First-principles data

At the PBEsol level, A7 Sb ((0001) plane strained biaxially by +2.4%) shows a strain energy per atom of 10.21 meV/atom and a mean in-plane stress σ_∥ (positive = tensile) of 2.270 GPa.
At the LDA level, Pt1 S4 Zr1 (space group C2/m, #12) shows a CBM effective mass of 0.89 m0.
At the AM05 level, ordered Mg0.25Zn0.75Se0.5Te0.5 (space group P3m1, #156) ((0001) plane strained biaxially by +2.4%) shows a CBM effective mass of 0.14 m0.
At the HSE06@PBE level, AgBiO2 (space group Pmc21) (-2% biaxial strain in the (001) plane) shows a theoretical smallest direct gap of 1.593 eV.
According to r2SCAN+rVV10, B1 N1 (space group P-6m2, #187) (remark: doubtful: it includes the strain energy of another functional's geometry) has an E − E(P63/mmc) of -2.75 meV/atom.
At the PBE level, C3 Ta2 Zr1 (space group P21/m, #11) shows a density of electronic states g(E) within roughly 0.4 eV on either side of the Fermi level of 0.287 states/eV per atom.
At the PBEsol level, Ir1 Si1 (space group Pm-3m, #221) (under 1.5 GPa) (remark: without LO-TO splitting) shows an ω_max(Γ) of 198 cm-1.
According to PET-OMAD-S (machine-learned potential), Hf1 N2 V1 (space group P-6m2, #187) (remark: without LO-TO splitting) has an ω_max(Γ) of 677 cm-1.
At the LDA level, SnGeSi2O8 (space group P1) (-0.5% biaxial strain in the (001) plane) shows a theoretical smallest direct gap of 2.943 eV.
At the PBEsol level, Sb1 Te1 Th1 (space group P4/nmm, #129) (biaxially strained by +2% in the (100) plane, cell otherwise fixed) shows a strain energy per atom of 11.26 meV/atom and a mean in-plane stress σ_∥ (positive = tensile) of 3.034 GPa.
At the GW (G0W0@PBEsol) level, Bi1 O3 Sc1 (space group R3m, #160) shows a theoretical smallest direct gap of 4.457 eV.
At the PBE level, HfTiO4 (space group P-4m2) shows a cell length a of 3.505 Å, a unit-cell edge length c of 5.267 Å, a density of 7.451 g/cm^3 and a nearest-neighbor distance averaged over all atoms of 1.984 Å. As measured, HfTiO4 (Pbcn) has a density of 7.21 g/cm³.